Calculated properties

monoclinic InVO4 (space group C2/m), Hf substituting for In (site 2 of 2), 1 in 4
functional: GGA-PBEsol
substitution energy: -4.49 eV